Simulation summary

According to rVV10, AlTe (aluminum monotelluride) (space group P3̄m1) has a V/N of 32 Å3/atom. According to r²SCAN, Sr₂CaRuS₆ (space group I4/m) has a D_calc of 3.782 g/cm3, an average nearest-neighbor distance ⟨dNN⟩ of 2.491 Å, a lattice parameter along the a axis of 6.319 Å, a unit-cell parameter c of 11.19 Å and an average distance from the S site to the atoms in its nearest-neighbour shell of 2.312 Å.